formula & symmetry & case & functional & remark & a$_{iso}$(¹⁴N) [MHz] & ¹⁴N anisotropic hyperfine constant b (A∥ = a + 2b) [MHz] & e²Qq/h (¹⁴N) [MHz] & asymmetry parameter of the electric-field-gradient (EFG) tensor & integrated spin magnetization in the atom's Voronoi volume [electrons] & p-orbital spin population in the atom's PAW sphere [electrons] \\
\hline
wurtzite AlN & P63mc & Si on Al's site next to interstitial N, charge -1, spin 1/2, about C1 symmetry, nucleus: N with 1 N at 1.47 Å, 1 Si at 1.71 Å and 3 Al at 2.00 to 2.22 Å, part of the defect, 1.71 Å from the atom with the most spin & hybrid DFT (HSE06) & this charge is never the stable one & 0.23 & 0.14 & 5.47 & 0.13 & -0.001 & -0.001 \\